Simulation summary

## orthorhombic Tb2Ni2In (110) (space group Cmmm, orthorhombic), outermost layer Tb, subsurface Ni
r2SCAN meta-GGA results
surface energy γ: 1.5 J m⁻²

## orthorhombic Sc2TeSe2 (011) (space group Immm, orthorhombic), outermost layer Se, subsurface Sc
r²SCAN+rVV10 results
surface energy γ: 0.5 J m⁻²